First-principles data

crystal & case & method & remark & result \\
\hline
hafnon (HfSiO₄) & O vacancy defect, charge 0, atom: Hf with 7 O at 2.10 to 2.25 Å, 2.1 Å from the defect & PBEsol ΔSCF on r2SCAN geometries & such values missed their lab check, which had only other elements; the frozen core may make Hf's shifts 10 to 20% too large & binding-energy shift of the Hf 4f photoemission peak from its position in the defect-free material -0.06 eV \\
zinc-blende Ge₀.₅Si₀.₅ & substitutional Ta on the Ge site & r2SCAN with HSE06 band edges & spin-orbit coupling matters here, and is left out; less sure for a partly filled d or f shell & charge-state transition level (0/-1) referenced to the VBM 0.55 eV; charge-state transition level (0/-1) under the CBM 0.55 eV \\